* BaBiBO₄ (#12), (110) surface plane, 9.5 Å thin film: HSE06 calculated lowest direct band-gap energy E_dir 3.816 eV